First-principles data

LAK ΔSCF on r2SCAN geometries run on amorphous Ta2O5 between TiN(001) electrodes with 5.2 more O per nm², Ta atom (bonded to 6 O at 1.87 to 2.18 Å; bonded to the added O; 3.2 Å into the amorphous Ta2O5 from the electrode's outer plane) at interstitial O (1.8 Å into the amorphous Ta2O5 from the electrode's outer plane) in a stack (remark: atoms' shifts narrowly missed their lab check; one small model of the interface; includes a wider rearrangement of the stack; a final state screened by an electron from the metal, up to 1 eV under the poorly screened one; the shift's zero is unsure by a few tenths of an eV) finished: shift in the tantalum 4f core-electron binding energy from its mean between 3 and 5.5 Å from the metal in defect-free amorphous Ta2O5 = -0.19 eV
r2SCAN ΔSCF run on ordered Hf0.5Zr0.5O2 in Pc, La_Hf-Ta_Hf complex, polar orthorhombic phase, Hf and Zr in alternate (001) planes, charge -2, atom: Ta with 7 O at 1.99 to 2.46 Å, part of the defect (remark: such values missed their lab check, which had only other elements; the ground state's spin is unsure; the frozen core may make Ta's shifts 10 to 20% too large) finished: Ta 4f core-level shift with respect to Ta_Hf in the +1 charge state = -2.36 eV, Ta 4f initial-state CLS vs. Ta_Hf (q = +1) = -1.70 eV, Ta 4f XPS shift due to final-state effects (referenced to tantalum substituting for hafnium in the +1 charge state) = -0.66 eV
r2SCAN ΔSCF run on monoclinic ZrO2, Ta_Zr-Y_Zr complex, charge 0, atom: Ta with 7 O at 1.91 to 2.22 Å, part of the defect (remark: such values missed their lab check, which had only other elements; the frozen core may make Ta's shifts 10 to 20% too large) finished: Ta 4f core-level shift with respect to Ta_Zr in the +1 charge state = -0.25 eV, Ta 4f initial-state CLS vs. Ta_Zr (q = +1) = -0.27 eV, Ta 4f XPS shift due to final-state effects (referenced to tantalum substituting for zirconium in the +1 charge state) = 0.02 eV